Simulation summary

Q: What does HISS give for the F_O defect in amorphous InGaZnO4 with a low mass density of 5.53 g cm⁻³ (host O site with Zn/In/In/Zn neighbours originally at 2.07/2.09/2.15/2.17 Å) (remark: a learned potential made the glass; not checked against measurements; one site in one model; includes a lasting rearrangement of the glass)?
A: The trap depth E_c − E_t (1+/1−) is -0.34 eV.